Simulation summary

- CaPd4Cu2 in I4/mmm: DFT-r2SCAN electrons per atom (filled shells, Pd 4d) 9.5, band centre from the Fermi level (filled shells, Pd 4d) -2.50 eV, electrons per atom (filled shells, Cu 3d) 9.8, band centre from the Fermi level (filled shells, Cu 3d) -2.28 eV
- TaCoGa2 in P4/mmm: DFT-r2SCAN electrons per atom (filled shells, Ga 4p) 2.3, band centre from the Fermi level (filled shells, Ga 4p) -4.32 eV
- SrY2Te4 in Pnma: r²SCAN+rVV10 electrons per atom (filled shells, Y 4d) 1.8, electrons per atom (filled shells, Te 5s) 1.7, band centre from the valence band top (filled shells, Te 5s) -10.50 eV, electrons per atom (filled shells, Te 5p) 4.8, band centre from the valence band top (filled shells, Te 5p) -2.08 eV
- Y3P2S in P-3m1: DFT-r2SCAN electrons per atom (filled shells, Y 4d) 2.0, electrons per atom (filled shells, P 3p) 4.0, band centre from the Fermi level (filled shells, P 3p) -3.18 eV, electrons per atom (filled shells, S 3p) 4.7, band centre from the Fermi level (filled shells, S 3p) -5.12 eV
- BaBeUS4 in P2_1/m: DFT-r2SCAN electrons per atom (filled shells, Ba 5p) 6.0, band centre from the valence band top (filled shells, Ba 5p) -12.95 eV, electrons per atom (filled shells, U 6d) 2.2, electrons per atom (filled shells, U 5f) 2.9, band centre from the valence band top (filled shells, U 5f) -0.74 eV, electrons per atom (filled shells, S 3p) 4.7
- CaLa2Pd4Ga2 in C2/m: DFT-r2SCAN electrons per atom (filled shells, Ga 4s) 1.3, band centre from the Fermi level (filled shells, Ga 4s) -6.59 eV, electrons per atom (filled shells, Ga 4p) 2.3, band centre from the Fermi level (filled shells, Ga 4p) -2.46 eV
- TiTaSe in P4/nmm: r²SCAN+rVV10 electrons per atom (filled shells, Ti 3d) 2.9, band centre from the Fermi level (filled shells, Ti 3d) -2.00 eV, electrons per atom (filled shells, Ta 5d) 4.0, band centre from the Fermi level (filled shells, Ta 5d) -1.71 eV, electrons per atom (filled shells, Se 4p) 4.5, band centre from the Fermi level (filled shells, Se 4p) -4.25 eV
- CaMg2Au2In2 in R-3m: DFT-r2SCAN electrons per atom (filled shells, Au 5d) 9.7, band centre from the Fermi level (filled shells, Au 5d) -5.14 eV, electrons per atom (filled shells, In 5s) 1.6, band centre from the Fermi level (filled shells, In 5s) -5.77 eV, electrons per atom (filled shells, In 5p) 3.0, band centre from the Fermi level (filled shells, In 5p) -2.51 eV